Computed values

Q: What does HSE06 on r2SCAN geometries give for an O atom (bonded to 2 Ga and 1 Zn; 2.79 Å from the defect) at an O vacancy holding two H (charge 0; as two H on metals; the missing O was bonded to 2 In and 1 Ga; nearest metals Ga at 1.7 Å, In at 2.0 Å, In at 2.4 Å, Ga at 3.3 Å and Zn at 3.8 Å) in amorphous InGaZnO4 of low density (4.75 g/cm³) (remark: such values missed their lab check; a learned potential made the glass; the sign means little, as η is near 1)?
A: The oxygen-17 quadrupolar coupling C_Q is 4.73 MHz.